DFT results

[GGA-PBEsol] intermetallic RuCu2Al6(10-10) surface in P-3m1, 10.5 Å film: surface energy = 1.69 J/m^2